PBEsol ΔSCF on r2SCAN+rVV10 geometries gives an N atom (bonded to O, and to 3 Al of the surface) of intact adsorbed NO on pristine aluminum (111) substrate (coverage 0.91 per nm²) (remark: not checked against measurements; at best metastable, as a reacted form is lower) an EB(N 1s) + Φ(adsorbate-free surface) − EB(N 1s of N bonded to 3 H in gas-phase NH3) of -3.63 eV.

r2SCAN on r2SCAN+rVV10 geometries predicts that a Ti atom (in C6H15O3Ti; bonded to 3 O, and to 2 O of the surface) of the adsorbed product of the step O-Ti(OiPr)3* + H2O → O-Ti(OH)(OiPr)2* + iPrOH (earlier: Ti(OiPr)4 binds at O-H and loses OiPr as iPrOH) on hydroxyl-covered monoclinic HfO2(-111) with OH densities of 2.3 nm⁻² (terminal) and 2.3 nm⁻² (bridging) (coverage 0.76 per nm²) (remark: the product may have lower forms) has a ground-state QTAIM charge of Ti of 2.25 e, a final-state Bader charge of Ti, including the core-hole charge of 2.04 e and a core-hole-induced increase in the adsorbate's Bader electron count (overestimates CT) of 0.56.